DFT results

[RPBE] Fe at the Σ9 symmetric tilt boundary with GB plane (114) and tilt axis [1-10] in bcc Mo, one solute atom per 0.84 nm² (remark: the same calculation in r2SCAN missed its lab check): segregation energy from a substitutional site in bulk Mo (negative if bound) (most stable site) = -0.92 eV